DFT results

Q: What does RPBE on r2SCAN geometries give for B at an Ru site in a-Ru50Ta50 (mean over sites) (remark: not checked against measurements; a learned potential made the glass; only 2 sites gave a value; sites were chosen for an easy hop of the host's atom)?
A: The barrier to hop into a neighbouring Ru vacancy is 1.20 eV.

Q: What does PBEsol on r2SCAN geometries give for Ta at an Ru site in a-Ru37Ta37N26 (mean over sites) (remark: not checked against measurements; a learned potential made the glass; some hops end in hardly any well; only 1 site gave a value; sites were chosen for an easy hop of the host's atom)?
A: The barrier to hop into a neighbouring Ru vacancy is 1.27 eV and the activation energy of the vacancy hop relative to Ru's own (barrier difference less binding) is -0.67 eV.